DFT results

According to r2SCAN, W substituting for Hf in ε-HfH2 (space group I4/mmm) (1 in 16) has a density of states within about 0.4 eV of the Fermi level of 0.240 states/eV per atom.